DFT results

r2SCAN predicts that C on P's site at the P core of the 30° Shockley partial in GaP (F-43m) (Burgers vector 1/6⟨112⟩, line along ⟨110⟩, glide plane (111), core structure: glide set, with its core atoms paired along the line, one defect per 15.4 Å of line) has a distance between carbon and its closest atom in the bulk, charge -1 of 2.03 Å and a Löwdin atomic charge on C in the bulk (q = -1) of -0.76 e.